DFT results

The Fe$_{\mathrm{Mg}}$ defect in Zn$_{2}$MgSe$_{3}$ [Cc, no. 9] was studied in r2SCAN with HSE06 band edges, where its number of singly occupied orbitals in the +1 charge state equals 5, its number of singly occupied orbitals in the 0 charge state equals 4 and its number of singly occupied orbitals in the -1 charge state equals 3. Within r2SCAN with HSE06 band edges, interstitial Y in Y3ScO6 [R-3] is found to have a number of singly occupied orbitals in the +3 charge state of 0.00, a number of singly occupied orbitals in the +2 charge state of 1, a number of singly occupied orbitals in the +1 charge state of 0.00, a number of singly occupied orbitals in the 0 charge state of 1, a number of singly occupied orbitals in the -1 charge state of 2 and a number of singly occupied orbitals in the -2 charge state of 1. Within r2SCAN with HSE06 band edges, N on O's site in CaMg(AsO4)F [C2/c] (site 8f at 0.11 0.22 0.62) is found to have a number of singly occupied orbitals in the +1 charge state of 2, a number of singly occupied orbitals in the 0 charge state of 1 and a number of singly occupied orbitals in the -1 charge state of 0.00. Within r2SCAN+rVV10 with HSE06 band edges, the Ge$_{\mathrm{S}}$ defect in 2H-WS$_{2}$ is found to have a number of singly occupied orbitals in the 0 charge state of 2, a number of singly occupied orbitals in the -1 charge state of 1 and a number of singly occupied orbitals in the -2 charge state of 0.00. Cr on Ge's site in δ-GeS2 [I41/acd] was studied in r2SCAN+rVV10 with HSE06 band edges, where its number of singly occupied orbitals in the +1 charge state equals 1, its number of singly occupied orbitals in the 0 charge state equals 2, its number of singly occupied orbitals in the -1 charge state equals 3 and its number of singly occupied orbitals in the -2 charge state equals 4. Within r2SCAN+rVV10 with HSE06 band edges, the V$_{\mathrm{Se}}$ defect in ordered Mg$_{0.5}$Zn$_{0.5}$Se [Pna2$_{1}$, no. 33] (Wyckoff site 4a, x = 0.09, y = 0.13, z = 0.38) is found to have a number of singly occupied orbitals in the +2 charge state of 0.00, a number of singly occupied orbitals in the 0 charge state of 0.00, a number of singly occupied orbitals in the -1 charge state of 1 and a number of singly occupied orbitals in the -2 charge state of 0.00. The S$_{\mathrm{i}}$ defect in Cu$_{10}$Te$_{4}$S$_{13}$ [Cm, no. 8] was studied in r2SCAN with HSE06 band edges, where its number of singly occupied orbitals in the +2 charge state equals 0.00, its number of singly occupied orbitals in the +1 charge state equals 1, its number of singly occupied orbitals in the 0 charge state equals 0.00 and its number of singly occupied orbitals in the -2 charge state equals 0.00. Within r2SCAN with HSE06 band edges, interstitial Cu in PdSO4 [C2/c] (remark: further charges may be stable) is found to have a number of singly occupied orbitals in the +1 charge state of 0.00 and a number of singly occupied orbitals in the 0 charge state of 1.